Task: estimate the r2SCAN meta-GGA result for La interstitial at the perfect screw dislocation in silicon (space group Fd-3m, No. 227) (Burgers vector 1/2⟨110⟩, line along ⟨110⟩, core structure: glide set, reconstructed with a double period, one defect per 15.4 Å of line) (remark: not checked against measurements).
Answer: (+1/0) transition level above the bulk valence band maximum for the defect at the dislocation core 0.42 eV, +1/0 charge-state transition energy in the bulk crystal, away from the dislocation, referenced to the bulk valence band edge 0.43 eV and 0/-1 charge-state transition energy in the bulk crystal, away from the dislocation, referenced to the bulk valence band edge 0.70 eV

Q: What does HSE06 on r2SCAN geometries give for substitutional C on the Ga site at the Ga-core vacancy-type Frank partial in gallium(III) arsenide (space group F-43m, No. 216) (partial with b = 1/3⟨111⟩ bounding a (111) stacking fault, ξ ∥ ⟨110⟩, lowest-energy core of those found, 1 defect per 16.0 Å of line length) (remark: not checked against measurements; includes the potential of a charged line, which depends on the cell)?
A: The (+1/-1) transition level above the bulk valence band maximum for the defect at the dislocation core is 0.53 eV.

Q: What does HSE06 on r2SCAN geometries give for substitutional Ni on the Si site at the Si-core vacancy-type Frank partial in silicon carbide (space group P6_3mc, No. 186) (polytype 4H, Burgers vector b = 1/4[0001], line sense ⟨11-20⟩, fault lying in (0001), best core structure located, defects 12.3 Å apart along the core) (remark: not checked against measurements)?
A: The 0/-1 charge-state transition energy in the bulk crystal, away from the dislocation, referenced to the bulk valence band edge is 0.82 eV and the -1/-2 charge-state transition energy in the bulk crystal, away from the dislocation, referenced to the bulk valence band edge is 2.28 eV.

Task: estimate the r2SCAN meta-GGA result for Zn_i at the 90° As-core Shockley partial in aluminum arsenide (space group F-43m, No. 216) (Burgers vector 1/6⟨112⟩, line along ⟨110⟩, glide plane (111), core structure: glide set, with the double-period reconstruction, one defect per 16.1 Å of line) (remark: not checked against measurements).
Answer: +2/0 charge-state transition energy in the bulk crystal, away from the dislocation, referenced to the bulk valence band edge 1.06 eV